Calculated properties

Compound  Symmetry  Case  Theory  Remark  Theoretical widest gap near the Fermi level [eV]  Theoretical gap between filled and empty levels [eV]
Cd5S2Se2Te  P1  -  HSE06  -  1.226  1.226
RbScTl<sub>2</sub>I<sub>6</sub>  R3, rhombohedral  -  DSH  -  4.469  4.469
zinc fluorotitanate  P-31c, trigonal  vanadium-on-Ti substitution, 1 in 6  r²SCAN  doubtful: the run may have ended in a false, metastable or unconverged electronic or spin state  2.856  0.000
ScInGaN<sub>3</sub>  P-3m1, trigonal  -  HISS  -  3.345  3.345